According to r2SCAN, In2Ga2PSb3 (#8) (under an applied pressure of 6 GPa) (remark: without LO-TO splitting) has a highest-frequency Γ mode without LO–TO splitting of 374 cm-1.
At the PBEsol level, AgSnSb (#216) (remark: without LO-TO splitting) shows a highest-frequency Γ mode without LO–TO splitting of 112 cm-1.